Simulation summary

At the r2SCAN level, NTa₃Zr₃ in Fd3̄m, no. 227 shows a calculated energy band gap of 0.00 eV.